Crystal & Case & Theory & Remark & Result \\
\hline
H out-diffusion at the Al/Ru-terminated RuAl(110) surface & weakest-bound H_ads of 8 per cell (10.5 atoms nm⁻²), starting 2.15–4.3 Å below the surface and ending in the first 2.15 Å below it, both at minimum-energy sites, coadsorbates staying on the surface & RPBE on rescaled rev-vdW-DF2 geometries & not checked against measurements & ZPE-uncorrected overall barrier 0.20 eV \\
inward migration of O at the (0001) surface of ferromagnetic Co & most weakly bound atom of a 4.2 atoms/nm² O adlayer (2 per cell), the rest remaining adsorbed, from its most stable subsurface site within 2.15 Å of the surface to its most stable site at a depth of 2.15–4.3 Å & rev-vdW-DF2 & not checked against measurements; a lower route may have been missed & ZPE-uncorrected overall barrier 1.54 eV; ΔZPE‡ -0.01 eV; pre-exponential factor k_0 of the rate coefficient at 300 °C 6e+12 s⁻¹ \\